## ZnTe (#194)
GGA-PBEsol results
density of states N(E) averaged over approximately E$_F$ ± 0.2 eV: 0.292 states/eV per atom
mean magnitude of the group velocity on the Fermi surface: 5.077 10⁵ m/s

## Co$_4$Al$_3$Si (#146)
r²SCAN results
density of states N(E) averaged over approximately E$_F$ ± 0.2 eV: 0.672 states/eV per atom
spin polarization near the Fermi level: -38.91 %
maximum local spin moment: 0.782 μ_B

## TiAg (#129), in the unit cell of TiCu
GGA-PBEsol results
density of states N(E) averaged over approximately E$_F$ ± 0.2 eV: 0.479 states/eV per atom

## MnZr2Al (Fm-3m)
LDA results
density of states N(E) averaged over approximately E$_F$ ± 0.2 eV: 0.519 states/eV per atom
mean magnitude of the group velocity on the Fermi surface: 2.571 10⁵ m/s
maximum local spin moment: 0.000 μ_B

## CuInF$_4$ (#65)
GGA-PBE results
remark: doubtful
density of states N(E) averaged over approximately E$_F$ ± 0.2 eV: 0.283 states/eV per atom
spin polarization near the Fermi level: -71.21 %

## Pt$_3$Se$_4$S$_2$ (#146), +2% (0001) biaxial strain, out-of-plane dimension fixed
PBE+D3(BJ) results
remark: doubtful
density of states N(E) averaged over approximately E$_F$ ± 0.2 eV: 0.174 states/eV per atom

## Ca$_2$TiMnO$_6$ (#123), in the unit cell of Sr$_2$TiMnO$_6$
GGA-PBE results
remark: doubtful
density of states N(E) averaged over approximately E$_F$ ± 0.2 eV: 0.057 states/eV per atom
spin polarization near the Fermi level: 37.48 %

## Ti$_3$BC$_2$ (#139), pressure: 16 GPa
GGA-PBE results
density of states N(E) averaged over approximately E$_F$ ± 0.2 eV: 0.268 states/eV per atom

## AuGaTe2 (P3m1), +2% biaxial strain in the (0001) plane
optB88-vdW results
density of states N(E) averaged over approximately E$_F$ ± 0.2 eV: 0.316 states/eV per atom
energy difference ΔE with respect to the unstrained lattice: 7.278 meV per atom
⟨σ$_∥$⟩ (tension positive): 1.704 GPa

## La$_2$TiFeO$_6$ (#225)
LAK results
density of states N(E) averaged over approximately E$_F$ ± 0.2 eV: 0.247 states/eV per atom
spin polarization near the Fermi level: -98.28 %
maximum local spin moment: 3.842 μ_B

## BaPbP (#187)
GGA-PBE results
density of states N(E) averaged over approximately E$_F$ ± 0.2 eV: 0.375 states/eV per atom
mean magnitude of the group velocity on the Fermi surface: 5.917 10⁵ m/s

## rutile VO$_2$
vdW-DF2 results
density of states N(E) averaged over approximately E$_F$ ± 0.2 eV: 0.469 states/eV per atom
spin polarization near the Fermi level: 97.85 %
maximum local spin moment: 1.016 μ_B

## AlB2-type TaB2 (P6/mmm)
r²SCAN results
density of states N(E) averaged over approximately E$_F$ ± 0.2 eV: 0.333 states/eV per atom
mean magnitude of the group velocity on the Fermi surface: 8.961 10⁵ m/s

## LuIn$_3$ (#221)
GGA-PBEsol results
remark: doubtful
density of states N(E) averaged over approximately E$_F$ ± 0.2 eV: 0.414 states/eV per atom
mean magnitude of the group velocity on the Fermi surface: 8.086 10⁵ m/s

## NaCu$_2$ (#227)
LDA results
density of states N(E) averaged over approximately E$_F$ ± 0.2 eV: 0.263 states/eV per atom
arithmetic mean of the Voigt and Reuss shear moduli: 44.85 GPa
VRH-averaged elastic modulus E: 114.2 GPa
C$_{11}$: 135.4 GPa
C$_{12}$: 58.49 GPa
C$_{44}$: 49.71 GPa

## TaCoAl$_2$ (#123)
RPBE results
density of states N(E) averaged over approximately E$_F$ ± 0.2 eV: 0.670 states/eV per atom
mean magnitude of the group velocity on the Fermi surface: 3.832 10⁵ m/s

## WMoN2 (P63/mmc)
LAK results
density of states N(E) averaged over approximately E$_F$ ± 0.2 eV: 0.322 states/eV per atom

## MnCoSe (#216)
GGA-PBEsol results
density of states N(E) averaged over approximately E$_F$ ± 0.2 eV: 0.543 states/eV per atom
mean magnitude of the group velocity on the Fermi surface: 2.965 10⁵ m/s
spin polarization near the Fermi level: 98.53 %
maximum local spin moment: 3.366 μ_B

## Ni2B (I4/mcm)
GGA-PBE results
density of states N(E) averaged over approximately E$_F$ ± 0.2 eV: 0.606 states/eV per atom

## NiRu (#221), pressure: 1.5 GPa
r²SCAN results
density of states N(E) averaged over approximately E$_F$ ± 0.2 eV: 1.037 states/eV per atom
mean magnitude of the group velocity on the Fermi surface: 4.758 10⁵ m/s

## Ti$_2$Te$_3$S, freestanding sheet, in the unit cell of Mo$_2$Te$_3$S
GGA-PBEsol results
density of states N(E) averaged over approximately E$_F$ ± 0.2 eV: 0.851 states/eV per atom

## rock-salt InAs (#225), +1.6% strain applied along the [110] axis
LDA results
density of states N(E) averaged over approximately E$_F$ ± 0.2 eV: 0.564 states/eV per atom
mean magnitude of the group velocity on the Fermi surface: 8.431 10⁵ m/s

## Ti$_3$Nb$_2$CN$_4$ (#160), -1% strain applied along the [0001] axis
GGA-PBEsol results
density of states N(E) averaged over approximately E$_F$ ± 0.2 eV: 0.377 states/eV per atom
energy difference ΔE with respect to the unstrained lattice: 1.252 meV per atom
uniaxial normal stress (compression negative): -3.627 GPa

## BaSrRu$_2$O$_6$ (#225), under biaxial strain of -0.5% in the (111) plane
LDA results
density of states N(E) averaged over approximately E$_F$ ± 0.2 eV: 0.802 states/eV per atom
spin polarization near the Fermi level: 7.44 %
maximum local spin moment: 0.657 μ_B

## NbCrMo (#156)
r²SCAN results
density of states N(E) averaged over approximately E$_F$ ± 0.2 eV: 0.569 states/eV per atom
mean magnitude of the group velocity on the Fermi surface: 6.410 10⁵ m/s

## TiCoNiSi$_6$ (#156), +2% strain applied along the [11-20] axis
GGA-PBE results
density of states N(E) averaged over approximately E$_F$ ± 0.2 eV: 0.268 states/eV per atom
energy difference ΔE with respect to the unstrained lattice: 2.344 meV per atom
uniaxial normal stress (compression negative): 2.994 GPa

## CoNi$_2$Si$_6$ (#164), under biaxial strain of -0.75% in the (0001) plane
TPSS results
density of states N(E) averaged over approximately E$_F$ ± 0.2 eV: 0.187 states/eV per atom

## Ba$_2$BiNbO$_6$ (#123), pressure: 12 GPa
PW91 results
remark: doubtful
density of states N(E) averaged over approximately E$_F$ ± 0.2 eV: 0.127 states/eV per atom

## NiCuIn$_4$ (#97), in the unit cell of AgCuIn$_4$
WC results
remark: doubtful: the k-mesh, or the interpolation on it, may be too coarse
density of states N(E) averaged over approximately E$_F$ ± 0.2 eV: 0.510 states/eV per atom

## 1T-PtTe$_2$
rev-vdW-DF2 results
density of states N(E) averaged over approximately E$_F$ ± 0.2 eV: 0.438 states/eV per atom
mean magnitude of the group velocity on the Fermi surface: 5.624 10⁵ m/s

## FeCo$_7$ (#123)
r²SCAN results
density of states N(E) averaged over approximately E$_F$ ± 0.2 eV: 0.668 states/eV per atom
spin polarization near the Fermi level: -64.03 %
maximum local spin moment: 2.814 μ_B

## Cu2PF (P-4m2)
revPBE results
density of states N(E) averaged over approximately E$_F$ ± 0.2 eV: 0.260 states/eV per atom
mean magnitude of the group velocity on the Fermi surface: 6.234 10⁵ m/s